Calculated properties

In5Bi2Te (Fmm2), neutral Bi-on-Te antisite defect, 32 atoms per supercell / r2SCAN meta-GGA / mean radial displacement of the defect's first coordination shell (positive outward) -0.049 Å / max. displacement of host atoms 0.138 Å
TaNi7 (P-6m2), neutral Ni-site vacancy (site 3 of 3), 24 atoms per supercell / r2SCAN meta-GGA / mean radial displacement of the defect's first coordination shell (positive outward) -0.023 Å / max. displacement of host atoms 0.105 Å
MgRh4Ge6 (I-42m), neutral Rh-site vacancy, 33 atoms per supercell / r2SCAN meta-GGA / mean radial displacement of the defect's first coordination shell (positive outward) -0.062 Å / max. displacement of host atoms 0.296 Å
Pt2Ni3CuAl6 (Amm2), neutral Ni-on-Al antisite defect (next to 6 Al, 2 Cu, 2 Ni and 4 Pt), 24 atoms per supercell / r2SCAN meta-GGA / mean radial displacement of the defect's first coordination shell (positive outward) 0.003 Å / max. displacement of host atoms 0.117 Å
Ca2Pt4CuSi3 (P-4m2), neutral Cu-on-Si antisite defect (4-fold site), 30 atoms per supercell / r2SCAN meta-GGA / mean radial displacement of the defect's first coordination shell (positive outward) 0.127 Å / max. displacement of host atoms 0.172 Å
Fe3Pt13 (Amm2), neutral Pt-site vacancy (site 1 of 7), 32 atoms per supercell / DFT (PBEsol) / mean radial displacement of the defect's first coordination shell (positive outward) -0.049 Å / max. displacement of host atoms 0.076 Å
ordered WS0.25Te1.75 (Pm), neutral S-on-Te antisite defect (site 5 of 7), 24 atoms per supercell / r²SCAN+rVV10 / mean radial displacement of the defect's first coordination shell (positive outward) -0.078 Å / max. displacement of host atoms 0.098 Å
ordered PtSe1.5Te0.5 (P3m1), neutral Pt-site vacancy (site 2 of 4), 36 atoms per supercell / r²SCAN+D3(BJ) / mean radial displacement of the defect's first coordination shell (positive outward) 0.030 Å / max. displacement of host atoms 0.195 Å
mercury diiodide, neutral Hg-site vacancy in a sheet, 24 atoms per supercell / r2SCAN meta-GGA (remark: doubtful: the result may have an error that comes from the set-up or the analysis) / mean radial displacement of the defect's first coordination shell (positive outward) -0.583 Å
Mn2InTaO6 (R3), neutral Ta-on-Mn antisite defect (6-fold site), 40 atoms per supercell / r2SCAN meta-GGA / mean radial displacement of the defect's first coordination shell (positive outward) -0.081 Å / max. displacement of host atoms 0.201 Å
MgZn6Se5Te2 (R3m), neutral Zn vacancy (site 2 of 6), 42-atom cell / r2SCAN meta-GGA / mean radial displacement of the defect's first coordination shell (positive outward) -0.222 Å / max. displacement of host atoms 0.236 Å
Sr2LaNbN4 (Pmn21), neutral N-site vacancy (site 2 of 3), 32 atoms per supercell / r2SCAN meta-GGA (remark: doubtful: the result may have an error that comes from the set-up or the analysis) / mean radial displacement of the defect's first coordination shell (positive outward) 0.193 Å
CsVS2O8 (P-3), neutral O-site vacancy (4-fold site), 36 atoms per supercell / DFT (PBEsol) / mean radial displacement of the defect's first coordination shell (positive outward) -0.082 Å / max. displacement of host atoms 0.082 Å
Zr6AuSn (Pm-3), neutral Sn-on-Au antisite defect, 32 atoms per supercell / r2SCAN meta-GGA / mean radial displacement of the defect's first coordination shell (positive outward) 0.045 Å / max. displacement of host atoms 0.045 Å
Ta4CuGa (P4/mcc), neutral Cu-on-Ga antisite defect, 24 atoms per supercell / r2SCAN meta-GGA / mean radial displacement of the defect's first coordination shell (positive outward) -0.034 Å / max. displacement of host atoms 0.040 Å
NbW2Mo8 (C2/m), neutral Nb-on-W antisite, 33-atom cell / r2SCAN meta-GGA / mean radial displacement of the defect's first coordination shell (positive outward) 0.018 Å / max. displacement of host atoms 0.021 Å